| Crystal | Symmetry | Case | Functional | Remark | Result |
|---|---|---|---|---|---|
| Li₃TlTeSe₂ | P4/mmm | - | PET-MAD-S 1.6 (machine-learned potential) | - | shear modulus (VRH average) 17.72 GPa; polycrystalline Young's modulus (Hill) 45.16 GPa; highest zone-center phonon frequency of the computed cell 318.8 cm^-1; Hill-averaged Poisson ratio 0.274; polycrystalline longitudinal elastic wave velocity v_l 3.541 km s⁻¹; transverse sound velocity v_t of the polycrystalline aggregate 1.975 km s⁻¹ |
| Ba2LaNbO6 | C2/m | neutral Nb-on-La antisite, 40-atom cell, from the pure elements | MACE-MPA-0 (machine-learned potential) | - | E_form 2.55 eV |
| LaLuO₃ (112̄0) | P3m1 | 3.8 Å thick | DFT-PBE | - | E_vac − E_VBM 4.57 eV |
| WNbS₂Se₂ | P3m1 | neutral missing selenium atom (v_{Se}) (next to 3 Nb), relative to the pure elements, supercell of 24 atoms | DFT (LDA) | doubtful: it includes the strain energy of another functional's geometry | E_form 2.40 eV |
| ordered AlP₀.₂₅As₀.₅Sb₀.₂₅ (112̄0) | R3m | 6.1 Å thick | revTPSS | doubtful: the gap is so narrow that the bands may be crossed or inverted | computed E_g 0.12 eV |
| Mn4Se3Te | Amm2 | sheet, 1 layer | PBE+D3(BJ) | - | density of states N(E) averaged over approximately E_F ± 0.2 eV 0.510 states/eV per atom; spin polarization near the Fermi level 44.22 %; maximum spin magnetic moment on a single atom 1.567 μ_B |
| 2H-WSSe | P63mc | sheet, 3 layers | DFT-PBE | doubtful: the gap is so narrow that the bands may be inverted | directional harmonic mean hole mass ⟨1/m_h*⟩⁻¹ 0.992 m_e |
| ordered Sc₂Mg₀.₅Zn₀.₅S₄ | F4̄3m | - | RPBE | doubtful: it includes the strain energy of another functional's geometry | enthalpy of formation -1.62 eV atom⁻¹ |
| hcp Ru | P63/mmc | Au substituting for Ru, 6.25% Au | DFT-PBEsol | - | unit cell dimension a 2.702 Å; unit-cell edge length c 4.278 Å; mean distance between the dopant and its 12 nearest neighbours 2.713 Å; change in cell volume per atom 1.511 % |
| ordered Hg₀.₆Zn₀.₄Se₀.₂Te₀.₈ (112̄0) | R3m | 6.6 Å thick | DFT-PBEsol | - | surface formation energy 0.19 J/m² |
| CdI2-type HfS₂ | - | free-standing 2D crystal, 1 ML | PBE+D3(BJ) | - | electron affinity 5.14 eV |
| GeSi₅ (0 1 0) | Imm2 | d_slab = 11.6 Å, hydrogen termination | DFT-r2SCAN | - | electron affinity 3.55 eV |
| W₂MoCrN₄ (0 1 0) | Cm | 5.7 Å thick | DFT-PBEsol | - | surface formation energy 2.30 J/m² |
| PtNi₃Al₄ (1 0 0) | Cmmm | 14.6 Å thick | DFT-PBEsol | - | E_vac − E_F 4.36 eV |
| face-centered cubic Co | - | silver on a lattice site (Ag_{Co}), site fraction 1/27 | DFT-r2SCAN | - | density of states N(E) averaged over approximately E_F ± 0.4 eV 0.730 states/eV per atom; spin polarization near the Fermi level -65.04 %; net spin magnetic moment per cell 48.36 μ_B; maximum spin magnetic moment on a single atom 1.981 μ_B |
| gahnite (ZnAl₂O₄) | - | neutral aluminum-on-zinc antisite defect (Al_{Zn}), 28-site supercell | SCAN | - | computed largest gap near E_F 4.679 eV; computed electronic gap between occupied and empty levels 0.000 eV |